DFT results

With r²SCAN, we obtain for Pd$_3$Au in I4/mmm a calculated band gap of 0.0 eV.
Calculations on a (100)-oriented RuPd$_2$NiGe$_2$ surface in P4$_2$/nmc (7.3 Å film) with r²SCAN yield a surface formation energy of 1.6 J/m2.